Simulation summary

crystal	symmetry	case	method	remark	result	experimental value
ZnCuAgSiTe3Se	No. 1	-	r2SCAN	-	V/N 26.7 Å^3/atom	-
GeBi4Te7	No. 164	sheared by +4.5% between the [1-100] and [0001] axes	HSE06	-	computed VBM–CBM gap 0.91 eV	unstrained GeBi4Te7 (P-3m1): band gap = 0.21 eV (electrical resistivity)
Al4V3	No. 71	-	HSE06	-	softest optical mode frequency at q = 0 (negative if unstable) -113.4 cm⁻¹	-
MgCdSSe	No. 160	-	r2SCANh	-	computed VBM–CBM gap 2.29 eV	-
Al2Be2Si2P3N3	No. 1	-	PBEsol	-	bulk modulus B 139 GPa	-
Cu3Mg3S4Te2	No. 156	at p = 2 GPa	r2SCAN	-	DOS within ~0.4 eV of EF 0.548 states/eV per atom	-
AuPS2	No. 8	-	vdW-DF3-opt1	-	V/N 21.3 Å^3/atom	-
LiRbH2I4	No. 23	-	HISS	-	computed VBM–CBM gap 5.04 eV	-
SnCuZr2	No. 123	-	r2SCAN	-	formation energy -0.32 eV atom⁻¹	-
Pt2TiSe6	No. 164	at p = 8 GPa	rVV10	-	softest optical mode frequency at q = 0 (negative if unstable) 43.18 cm⁻¹	-
AuCs5S2Se	No. 123	-	r2SCAN	-	V/N 52.5 Å^3/atom	-
InGa3Al2As6	Cm	-	PET-OMAD-S (machine-learned potential)	without LO-TO splitting	highest optical phonon frequency at Γ 350 cm⁻¹	-
InWHf2	No. 123	-	HSE06	-	DOS within ~0.2 eV of EF 0.363 states/eV per atom; average band velocity magnitude at EF 5.833 10⁵ m/s; arithmetic mean of the Voigt and Reuss shear moduli 67.45 GPa; Young's modulus (Voigt–Reuss–Hill average) 174.1 GPa; stiffness matrix element C11 231.4 GPa; stiffness matrix element C12 106.1 GPa	-
In2AlRbI6	No. 146	-	WC	-	computed Eg (direct) 1.582 eV	-
Bi4Te4SeS	P2/m	-	rVV10	-	softest optical mode frequency at q = 0 (negative if unstable) 35.18 cm⁻¹	-
Ag8Ni	No. 139	-	r2SCAN+rVV10	-	V/N 16.2 Å^3/atom	-
CuNa4RbO2Se	No. 123	-	LDA	-	V/N 20.6 Å^3/atom	-
Al2Ag4TiHf	No. 187	-	BEEF-vdW	-	formation energy 0.07 eV atom⁻¹	-
ScS2	C2/m	-	r2SCAN	-	average nearest-neighbor distance at the 7-coordinate Sc site 2.659 angstrom	-
Cd6Te5Se	Cm	-	PBEsol	-	formation energy -0.40 eV atom⁻¹	-
CaRhN	P4/mmm	-	PBEsol+DMFT	-	maximum dynamically screened moment of a d shell in the paramagnetic state 0.085 Bohr magnetons; largest instantaneous d-shell moment m_inst 1.229 Bohr magnetons; quasiparticle mass enhancement 1.117	-
NiCoGe2Si2	No. 166	-	PBEsol	-	DOS within ~0.2 eV of EF 0.205 states/eV per atom; arithmetic mean of the Voigt and Reuss shear moduli 62.92 GPa; Young's modulus (Voigt–Reuss–Hill average) 166.0 GPa; stiffness matrix element C11 249.0 GPa; stiffness matrix element C12 109.1 GPa; stiffness matrix element C13 103.0 GPa	-
CdAgAsO4	No. 82	-	MACE-MPA-0 (machine-learned potential)	-	softest optical mode frequency at q = 0 (negative if unstable) 27.99 cm⁻¹	-
Cd3Mg2S4Se	No. 44	-	r2SCAN	-	V/N 24.9 Å^3/atom	-
BaRbSb	No. 216	-	PBEsol	-	arithmetic mean of the Voigt and Reuss shear moduli 8.32 GPa; Young's modulus (Voigt–Reuss–Hill average) 21.88 GPa; stiffness matrix element C11 34.39 GPa; stiffness matrix element C12 12.40 GPa; stiffness matrix element C44 6.90 GPa	-
Al3Pt2Nb	No. 123	-	PET-OMAD-S (machine-learned potential)	-	V/N 15.0 Å^3/atom	-
BaYCuSe3	Cmcm	-	HSE06	-	formation energy -1.84 eV atom⁻¹	-
BiAgSr	No. 186	fixed CaAgBi cell	GAM	doubtful: it relaxed to a cell whose proportions differ from the given one's by over 8%	softest optical mode frequency at q = 0 (negative if unstable) 17.51 cm⁻¹	-
SnCuNi2	No. 139	-	LDA	-	DOS within ~0.2 eV of EF 0.544 states/eV per atom; average band velocity magnitude at EF 5.268 10⁵ m/s	-
Al2GaIn2N5	No. 160	-	LDA	-	me* 0.14 m0	-
Al4Au4Sc2YLa	No. 12	-	r2SCAN+SOC	doubtful: it includes the strain energy of another functional's geometry	formation energy -0.87 eV atom⁻¹	-
AlCdCuTe3	No. 8	-	PBEsol	-	V/N 29.1 Å^3/atom	-